Task: estimate the GGA-PBEsol result for Zn on the Tl site in hexagonal TlMo3Te3 in P63/m (sublattice concentration 1/4).
Answer: theoretical highest occupied to lowest unoccupied eigenvalue gap 0.000 eV

Q: What does GGA-PBE give for hexagonal ZnLi5 in P-62m?
A: The incompressibility is 20 GPa.